Computed values

According to GGA-PBEsol, trigonal Cs6OTe2 [P-3m1, No. 164] (pressurized to 0.5 GPa) has a volume of 39.6 Å³/atom.
At the r²SCAN level, monoclinic Cs5HF4 [C2/m, No. 12] shows a volume of 28.0 Å³/atom.